compound & space group & system & method & remark & result \\
\hline
reaction IrCl3(NH2)(g) + e⁻ → IrCl3⁻(g) + NH2(g) & - & - & B2GP-PLYP-D3(BJ)//ωB97X-D3(BJ) & not checked against measurements; spin-contaminated; a ground state's spin is unsure & reaction threshold energy from thermochemistry at 0 K -0.84 eV \\
wurtzite aluminum nitride & P6$_{3}$mc & point defect O$_\text{i}$, uncharged defects, concentration 1×10^20 cm^-3 & r2SCAN + T-matrix and Boltzmann transport & this method missed its lab check & 300 K lattice thermal conductivity k$_{⊥c}$ 199 W/mK; phonon thermal conductivity parallel to the c-axis at T = 300 K 178 W/mK \\
aluminum & Fm$\bar{3}$m & densely packed step exposing a triangular microfacet (step B) on the (111) facet, unreconstructed, monatomic step, from vicinal (221), terrace width 8.2 Å & PBEsol & the same calculation in r2SCAN+rVV10 missed its lab check & formation energy per step-edge period 265 meV; formation energy per unit length of step edge 93.4 meV/Å \\
NiSi & Pnma & MnP-type structure, axes b < a < c, in tension along [101], other stresses relaxed & r²SCAN & - & minimum acoustic wave modulus ρv_min² (3.8% strain in tension) 9.7 GPa \\
the gas-phase ion-pair formation e⁻ + MoMeF5 → MoMeF4⁺ + F⁻ + e⁻ & - & - & PBE0-D3(BJ)//ωB97X-D3(BJ) & not checked against measurements; a ground state's spin is unsure & reaction threshold energy from thermochemistry at 0 K 9.18 eV \\
amorphous phase of In-Ga-Zn-O with 1:3:6 cation stoichiometry & - & Zn atom (bonded to 4 O; 3.94 Å from the defect) at an O vacancy holding one H (charge +1; as H on metal; the missing O was bonded to 1 In, 2 Ga and 1 Zn; nearest metals Ga at 1.8 Å, Zn at 1.9 Å, In at 2.6 Å, Ga at 2.9 Å and Ga at 3.3 Å) & HSE06 on r2SCAN geometries & such values missed their lab check; a learned potential made the glass; includes a lasting rearrangement of the glass & ⁶⁷Zn quadrupole coupling constant (C_Q) -29.5 MHz \\
decomposition of adsorbed SiClI to adsorbed SiCl and adsorbed I on the silicon-terminated (10$\bar{1}$1) face of hexagonal MoSi$_{2}$ & - & - & rev-vdW-DF2 & not checked against measurements; the surface itself rearranges & energy of reaction with all species adsorbed separately -0.56 eV \\
gas-phase reaction Al(CH3)3 + Si(OCH3)(OSiH3)3 → Al(OSi(OSiH3)3)(CH3)2 + C2H6 & - & second reactant: a molecular model of a methoxy group; surface modeled: silica & PBE0-D3(BJ)//ωB97X-D3(BJ) & not checked against measurements; the new group bends back onto the metal, which a surface may not allow & ΔH of reaction at 298 K -220.4 kJ mol⁻¹ \\
otherwise uncovered silicon (001) surface with 2×1 periodicity & - & reaction PCl2* → PCl* + Cl* (decomposition of an adsorbed fragment; the group's Cl moves to a surface Si atom that is two bonds from its site, and its P atom bonds to a surface Si atom that is two bonds from its site) at the two atoms of one dimer (Si-PCl2 and Si-Cl), 2.36 nm² supercell & transition-state theory on r2SCAN+rVV10 & this method missed its lab check on barriers; a bare dimer is flat rather than buckled in some state & log₁₀ of the first-order rate constant for barrier crossing at 400 °C, in s⁻¹ 10.9; log₁₀ of the first-order rate constant for barrier crossing at 600 °C, in s⁻¹ 11.3; log₁₀ of the first-order rate constant for barrier crossing at 800 °C, in s⁻¹ 11.5; log₁₀ of the first-order rate constant for barrier crossing at 1000 °C, in s⁻¹ 11.7 \\
outward diffusion of C at the Rh(111) surface & - & 1.8 C atoms/nm², from its most stable site 2.15 to 4.3 Å deep to that up to 2.15 Å deep & BEEF-vdW + harmonic transition-state theory on rescaled rev-vdW-DF2 geometries and vibrations & - & log₁₀[k(200 °C)/s⁻¹] -8.1; log₁₀[k(300 °C)/s⁻¹] -4.4; log₁₀[k(400 °C)/s⁻¹] -1.8 \\
gas-phase dissociation MeNH2⁺ → CH3 + NH2⁺ & - & parent molecule: methylamine & ωB97M-V//ωB97X-D3(BJ) & not checked against measurements & dissociation energy D_0 5.78 eV \\
the gas-phase dissociative electron attachment e⁻ + Nb(O)H3 → NbH3⁻ + O & - & - & B2GP-PLYP-D3(BJ)//ωB97X-D3(BJ) & not checked against measurements & reaction threshold energy from thermochemistry at 0 K 6.92 eV \\
C$_{2}$H$_{6}$ adsorbed on hydroxylated α-quartz SiO$_{2}$(0001) with 9.7 geminal OH groups per nm² & - & adsorbed without dissociation, 0.70/nm² & ωB97M-V//r2SCAN+rVV10 & the same calculation in r2SCAN+rVV10 missed its lab check & electronic adsorption energy ΔE$_{ads}$, exothermic negative -0.23 eV \\
amorphous In-Zn oxide (In:Zn = 1:1) & - & O atom (bonded to 3 In and 1 Zn; 3.42 Å from the defect) at interstitial H (charge +1; as a hydroxyl; nearest metals Zn at 2.4 Å, Zn at 2.6 Å, In at 2.6 Å, In at 2.8 Å and In at 3.0 Å) & r²SCAN & not checked against measurements; a learned potential made the glass; without the cell's charged background, about 0.2 eV higher per unit of positive charge; with the core hole its sign may differ & initial-state ΔBE(O 1s) vs. the O mean in the defect-free film 0.17 eV; initial-state oxygen 1s core-electron binding energy minus that of the same atom without the defect 0.11 eV \\
gas-phase dissociative electron attachment e⁻ + TiCp2Cl2 → TiCp2Cl + Cl⁻ & - & - & ωB97M-V//ωB97X-D3(BJ) & not checked against measurements & reaction threshold energy from thermochemistry at 0 K -0.63 eV \\
one Pb atom on a free-standing graphene membrane with an O-substituted one-ring nanopore (6 C atoms missing, 6 rim atoms replaced by O) & - & at the site where it adsorbs & r2SCAN+rVV10 & the spin state depends on the k-mesh & Hirshfeld spin moment of Pb 0.88 Bohr magnetons; total spin magnetic moment 1.72 Bohr magnetons \\
FE BaTiO$_{3}$ (tetragonal, P4mm, (001) orientation) contacted on both sides by TiC(001) electrodes shorted together & - & 16 cation planes thick, ending in TiO2 below and BaO above, rock-salt TiC strained to fit the film, abrupt single-domain model, at the bottom electrode & LDA on r2SCAN+rVV10 geometries & the same calculation in r2SCAN+rVV10 missed its lab check; the electrode is strained by up to 8.2%; a band edge may be pinned at the Fermi level; sensitive to the k-mesh; carriers spilled into the film in r2SCAN+rVV10, so barriers and fields reflect a pinned band edge, not the interface; includes any change in the interface's bonding & n-type Schottky barrier for P away from the electrode relative to P toward it 0.78 eV \\
SiH$_{2}$Br on Si-terminated TaSi$_{2}$(10$\bar{1}$2) & - & - & rev-vdW-DF2 & - & shortest adsorbate-surface Si-Si bond length 2.44 Å; minimum bond length from adsorbed-species silicon to surface tantalum 2.62 Å; minimum bond length from adsorbed-species hydrogen to surface tantalum 1.86 Å; Si–H bond distance in the adsorbate 1.76 Å; Si–Br bond distance in the adsorbate 2.25 Å \\
monoclinic hafnia & P2$_{1}$/c & point defect B$_\text{i}$, spin state with total moment 1 μB for defect charge -2 and 0 μB for defect charge -3, metastable form of the defect at charge -2 & r²SCAN & one charge is never the lowest (negative U); the host also self-traps holes; such energies were too low in their lab check & classical (Franck-Condon) emission energy for radiative hole capture at charge -3 2.88 eV \\
the gas-phase dissociative electron attachment e⁻ + RhCl(NH2) → RhCl + NH2⁻ & - & - & B2GP-PLYP-D3(BJ)//ωB97X-D3(BJ) & not checked against measurements; a ground state's spin is unsure & reaction threshold energy from thermochemistry at 0 K 1.80 eV \\
amorphous In-Ga-Zn oxide (In:Ga:Zn = 1:3:2) & - & O atom (neighbours Ga at 1.79 Å (which has 4 O), Zn at 1.93 Å (5 O), Zn at 1.94 Å (4 O)), defect-free, quenched sample 2, 1 eV broadening, energy scale calibrated to ZnO's measured peak & r2SCAN with half a core hole & such values missed their lab check; a learned potential made the glass & E$_{onset}$ (O K-edge, σ = 0.25 Mb) 532.01 eV; O K-edge XAS intensity-weighted average energy (IWAE, 528–548 eV) 539.06 eV; X-ray absorption peak energy E$_{p}$ (O K edge, 1st of 2 peaks) 536.5 eV; O K-edge photoabsorption peak location (no. 2 of 2) 538.3 eV \\
bare Mo(110) & - & reaction Mo(PhEt)2 → Mo(PhEt)* + PhEt* (Mo(PhEt)2 = bis(ethylbenzene)molybdenum) at a full inhibitor layer of bis(dimethylamino)dimethylsilane (bound by SiMe2(NMe2)2 → SiC6H17N2* + ½ H2; 2.0 per nm²), 1.54 nm² cell & optB88-vdW//r2SCAN+rVV10 & not checked against measurements; a higher saddle may lie on the way; from a constrained structure, not a true saddle; the inhibitors move aside, over an unknown barrier & surface reaction barrier starting from the adsorbed state 4.04 eV \\
SiHCl$_{3}$* → SiHCl$_{2}$* + Cl* step on the Si-terminated PtSi(011) slab (axes b < a < c) & - & - & rev-vdW-DF2 & this method missed its lab check; the saddle is mainly another motion than the bond's breaking & activation barrier relative to the adsorbed reactant 0.47 eV; apparent activation energy relative to the gas-phase reactant 0.10 eV \\
Ti$_{5}$Si$_{3}$(0001) slab with one B atom substituted at the Si site 2.6 Å below its Si/Ti-terminated surface & - & - & RPBE on rescaled rev-vdW-DF2 geometries & the same calculation in rev-vdW-DF2 missed its lab check on pure metals & substitution energy E$_{sub}$ with BH$_{3}$ gas minus 3/2 H$_{2}$ as the B reservoir and solid Si as the Si reservoir 0.37 eV; energy change on moving the impurity to this site from an equivalent site 5.1 Å below the surface -0.03 eV \\